{"compound": "Sr in a 10 nm thick Ga17In19N36 layer", "method": "VASP (PBE+U)", "transition level referenced to the VBM [eV]": 0.7611, "e⁻ capture barrier [eV]": 0.0756, "log10 of the Shockley–Read–Hall lifetime [s]": -9.19, "internal quantum efficiency (IQE) at a current density of 1000 A/cm² [%]": 1.58}
{"compound": "TaRhTe4", "space_group": "Pmn21", "method": "r2SCAN+rVV10", "mean atomic volume [Å^3/atom]": 27}